Simulation summary

We ran optB86b-vdW on SnP$_{2}$F$_{2}$ (space group Pm, monoclinic) and found that its mass per unit volume is 3.89 g/cm3 and its energy relative to competing phases is 92 meV/atom.
We ran r²SCAN on TlSrPbTaO$_{6}$ (space group P2$_{1}$, monoclinic) and found that its mass per unit volume is 9.04 g/cm3, its energy relative to competing phases is 45 meV/atom and its energy of cohesion is 5.40 eV/atom.